Computed values

crystal  symmetry  functional  modulus of rigidity [GPa]  Young's modulus E [GPa]
hexagonal Re$_{2}$OsC (rhenium osmium carbide)  P$\bar{6}$m2  DFT (PBEsol)  273  675